DFT results

crystal, space group, system, functional, remark, result, observed
CoPtO2, R-3m, "Ga incorporated on the Pt sublattice, 1 out of 7", r2SCAN+SOC, -, substitution energy -1.4 eV, -
CoFe2, I4/mmm, "neutral Fe-site vacancy, 27-atom simulation cell", DFT-r2SCAN, -, mean outward shift of the defect site's first shell of neighbours -0.031 Å; largest shift of a host atom 0.060 Å, -
Cu2Au7, P-62m, "neutral B interstitial, 27-atom simulation cell", DFT-HSE06, doubtful, density of states within about 0.4 eV of the Fermi level 0.229 states/eV per atom, -
LaYAsSb, R3m, "neutral As-on-Sb antisite, 28-atom cell, from the pure elements", DFT-HSE06, doubtful: it includes the strain energy of another functional's geometry, formation energy -0.6 eV, -
Co6BSn2, Fm-3m, -, DFT-r2SCAN, -, lattice constant a 7.497 Å; density 9.486 g/cm³; mean distance to the nearest neighbour 2.106 Å; mean distance from Sn to its 12 nearest neighbours 2.652 Å, -
CuNa2As, Cmcm, -, SOGGA, -, shear modulus (Hill average) 20.72 GPa; Young's modulus (Hill average) 51.70 GPa; Poisson's ratio (Hill average) 0.248; longitudinal speed of sound in a polycrystal 4.055 km/s; transverse speed of sound in a polycrystal 2.348 km/s; elastic Debye temperature 284.1 K, -
thortveitite-type In2Ge2O7, -, "Si incorporated on the Ge sublattice, Si doping level: 16.7%", DSH, -, theoretical widest gap near the Fermi level 5.522 eV; theoretical gap between filled and empty levels 5.522 eV, undoped In2Ge2O7 (C2/m): band gap = 4.43 eV
ZrOTe, P4/nmm, -, HISS+SOC, -, theoretical band gap 1.3 eV, -
Cd5MgTe6, P-4m2, "Sb incorporated on the Te sublattice (site 1 of 3), 1 out of 12", DFT-r2SCAN, doubtful, net spin moment of the cell 0.333 μB; largest spin moment on one atom 0.112 μB, -
IrRuCaSi2(100) surface, I-4m2, film 8.2 angstroms in thickness, r2SCAN+SOC, -, surface energy 2.1 J/m², -
Ga2Ba3Ge2(010) surface, Immm, film 5.0 angstroms in thickness, DFT-HSE06, -, density of states within about 0.2 eV of the Fermi level 0.932 states/eV per atom, -
RhIrCa2Ge4, Amm2, -, DFT-r2SCAN, -, density of states within about 0.4 eV of the Fermi level 0.395 states/eV per atom, -